Computed values

crystal & symmetry & method & energy of mixing from InVO4 and GaVO4 in the P2/c structure [meV/atom] \\
\hline
monoclinic ordered In0.25Ga0.75VO4 & C2, monoclinic & DFT-r2SCAN & 13.23 \\